wurtzite GaN (P63mc), Mn on Ga's site next to interstitial F, charge -1, spin 2, about Cs symmetry, nucleus: Ga with 4 N at 1.94 to 1.96 Å, 3.2 Å from the atom with the most spin by PBEsol on HSE06 geometries (remark: the isotropic part lacks core polarization) → ⁶⁹Ga isotropic hyperfine coupling 22.6 MHz, Ga-69 dipolar hyperfine constant A_dip (A∥ = A_iso + 2A_dip) 1.36 MHz
β-gallium sesquioxide, (Sn_Ga + Fe_Ga) complex, charge +1, spin 5/2, on the Ga site with 6 O at a mean 2.00 Å and the Ga site with 6 O at a mean 2.00 Å, about C1 symmetry, nucleus: Ga with 4 O at 1.83 to 1.86 Å, 3.26 Å from the atom with the most spin by r²SCAN on HSE06 geometries (remark: the isotropic part lacks core polarization; in a test radical the isotropic part was over 25% off the all-electron value) → ⁶⁹Ga isotropic hyperfine coupling 6.14 MHz, Ga-69 dipolar hyperfine constant A_dip (A∥ = A_iso + 2A_dip) 0.84 MHz
cubic gallium monoarsenide, vanadium replacing Ga, charge -1, spin 3/2, about C3v symmetry, nucleus: Ga with 4 As at 2.44 to 2.47 Å, 3.98 Å from the atom with the most spin, mean of 6 alike by HSE06 (remark: the isotropic part lacks core polarization) → ⁶⁹Ga isotropic hyperfine coupling 28.0 MHz, Ga-69 dipolar hyperfine constant A_dip (A∥ = A_iso + 2A_dip) 0.80 MHz
zinc-blende gallium monophosphide, (Vac_P + Cd_Ga) complex, charge +1, spin 1/2, about Cs symmetry, nucleus: Ga with 3 P at 2.32 Å, with the most spin, mean of 2 alike by HSE06 (remark: this charge is never the stable one; the isotropic part lacks core polarization) → ⁶⁹Ga isotropic hyperfine coupling 86.9 MHz, Ga-69 dipolar hyperfine constant A_dip (A∥ = A_iso + 2A_dip) 33.3 MHz